First-principles data

HISS predicts that an As dangling bond (backed by one As, one Ga and one In) with Se in place of the As near the interface of Al<sub>2</sub>O<sub>3</sub> on As-terminated In<sub>0.5</sub>Ga<sub>0.5</sub>As(001) (depth 1.3 Å in In<sub>0.5</sub>Ga<sub>0.5</sub>As from interface 2, between its lower As-terminated (001) face and Al<sub>2</sub>O<sub>3</sub>) (remark: one site in one model; shallow levels aren't counted) has a defect charge q stable over the whole In<sub>0.5</sub>Ga<sub>0.5</sub>As bandgap of 0.00 e.